First-principles data

We ran r²SCAN+rVV10 on a top Zr atom (originally bonded to 6 F; already out on the surface, 6.4 Å from its lattice site) carrying 4 H (the surface has 4 F fewer) on surface-fluorinated monoclinic ZrO2(-111) (F coverage: 18.0 atoms/nm²) (with surface reconstruction, 1.33 nm² surface cell) (remark: includes a rearrangement of the surface; the surface has many rebuilt forms, and lower ones may exist; the surface is metastable, as it has a lower form) and found that its Bader partial charge on the zirconium atom is 2.45 e, its net Bader charge of all ligands is -2.10 e, its outward atomic displacement of Zr is -2.96 angstrom, its length of the shortest bond between Zr and a surface atom is 2.05 angstrom and its number of bonds still linking the Zr atom to the surface is 5.